Simulation summary

Q: What does GW (G0W0@HSE06) give for PbK₂STe (space group P2₁/m, monoclinic)?
A: The calculated band gap is 2.3 eV.

Q: What does LDA (VWN) give for SnAgY₂ (space group P4/mmm, tetragonal)?
A: The calculated band gap is 0.0 eV.

Task: estimate the B3PW91 result for AlInSb₂ (space group R3m, rhombohedral) (+1.5% (0001) biaxial strain, out-of-plane dimension fixed).
Answer: calculated band gap 1.2 eV

Q: What does PBEsol give for Ge2Sn5C (space group Amm2)?
A: The calculated band gap is 0.0 eV.

Q: What does PBEsol give for NbTlO₃ (space group R3m, rhombohedral)?
A: The calculated band gap is 1.2 eV.

Q: What does TM give for Ge₃S₂Se₂Te₂ (space group P3m1, trigonal)?
A: The calculated band gap is 0.0 eV.

Task: estimate the PBEsol result for Al₂Co₂Ti (space group I4/mmm, tetragonal) (under 2 GPa).
Answer: calculated band gap 0.0 eV

Q: What does AM05 give for AlInSi2O7 (space group C2)?
A: The calculated band gap is 3.4 eV.

Task: estimate the HSE06 result for tetragonal YSi₂ ((110) plane strained biaxially by -1.5%).
Answer: calculated band gap 0.0 eV
In experiments on unstrained YSi2 (phase not stated), the band gap is 0 eV (metallic, no gap).

Q: What does HSE06 give for Ti₂CaSrN₄ (space group P4mm, tetragonal)?
A: The calculated band gap is 1.9 eV.

Q: What does HSE06 give for Ga₂In₅Sb₇ (space group I4̄m2, tetragonal)?
A: The calculated band gap is 0.3 eV.

Q: What does BLYP give for Sn5Te (space group C2/m)?
A: The calculated band gap is 0.0 eV.